{"formula": "Na₅KTe₃", "sg": "I4̄m2", "xc": "r2SCAN+rVV10", "phonon-screened binding energy Eb of the lowest-energy exciton [eV]": 0.1138, "phonon-screened radius of the lowest exciton [Å]": 10.9, "ħω_ph at 90% of cumulative ionic screening [meV]": 23, "fraction of the lowest exciton's binding energy lost to lattice screening [%]": 39, "binding energy of the direct exciton normalized to the energy of the highest-lying polar phonon modes": 4.96}
{"formula": "KGe₂H", "sg": "P3m1", "xc": "DFT (r2SCAN)", "phonon-screened binding energy Eb of the lowest-energy exciton [eV]": 0.0070, "phonon-screened radius of the lowest exciton [Å]": 86.4, "fraction of the lowest exciton's binding energy lost to lattice screening [%]": 38, "ħω_ph at 90% of cumulative ionic screening [meV]": 208}
{"formula": "chalcopyrite InLiS₂", "xc": "DFT (r2SCAN)", "phonon-screened binding energy Eb of the lowest-energy exciton [eV]": 0.0768, "phonon-screened radius of the lowest exciton [Å]": 12.9, "ħω_ph at 90% of cumulative ionic screening [meV]": 51, "fraction of the lowest exciton's binding energy lost to lattice screening [%]": 43, "binding energy of the direct exciton normalized to the energy of the highest-lying polar phonon modes": 1.51}
{"formula": "AlAsO₄", "sg": "Cmmm", "xc": "DFT (r2SCAN)", "phonon-screened binding energy Eb of the lowest-energy exciton [eV]": 0.0574, "phonon-screened radius of the lowest exciton [Å]": 10.3, "fraction of the lowest exciton's binding energy lost to lattice screening [%]": 78, "ħω_ph at 90% of cumulative ionic screening [meV]": 113}
{"formula": "InZn₂N₂F", "sg": "I4̄m2", "xc": "r2SCAN+rVV10", "phonon-screened binding energy Eb of the lowest-energy exciton [eV]": 0.0098, "phonon-screened radius of the lowest exciton [Å]": 57.9, "fraction of the lowest exciton's binding energy lost to lattice screening [%]": 72, "ħω_ph at 90% of cumulative ionic screening [meV]": 88}